First-principles data

Within r²SCAN+rVV10, ZnSn₂Sb₂ (#36) is found to have a net spin moment of 0.00 μB per atom. Within r²SCAN, the (001) surface of TiO2 (C2) is found to have a surface energy of 0.47 J m⁻². In the lab, TiO2 (rutile, P42/mnm) shows a mean surface energy of 2.2 J/m² (surface enthalpy). LaCuZrN₂ (#11) was studied in r²SCAN, where its theoretical VBM–CBM gap equals 0.00 eV. Within r²SCAN+D4, YSbSe (#129) is found to have an incompressibility of 76 GPa. Li₂TlBi (#166) was studied in r²SCAN+rVV10, where its E_f equals -0.38 eV atom⁻¹. Within r²SCAN, NiAlGe₂ (#156) is found to have an E_f of -0.32 eV atom⁻¹. Heusler Pd2TiSn (Fm-3m) (double counting: fixed, bands: pbesol, kelvin: 600) was studied in PBEsol+DMFT at 600 K with a fixed double counting, paramagnetic, where its gap in the paramagnetic DMFT spectral function equals 0.0 eV, its effective mass enhancement from dynamical mean-field theory equals 1.23, its DMFT electronic specific heat coefficient per formula unit equals 6.2 mJ/(mol K²), its largest long-lived local moment along one axis in paramagnetic DMFT equals 0.23 μ_B and its highest DMFT-calculated instantaneous local moment along the quantization axis equals 1.64 μ_B. Within r²SCAN, ThMn₄Sb₁₂ (#204) is found to have a modulus of rigidity of 28 GPa and an E of 69 GPa.